Calculated properties

With r2SCAN, we obtain for IrInF6 [R-3m] a cell volume per atom of 18 A^3/atom. With HSE06, we obtain for Cu3AuSn6 [R-3m] (-1% uniaxial strain along [0001]) a cell volume per atom of 22 A^3/atom.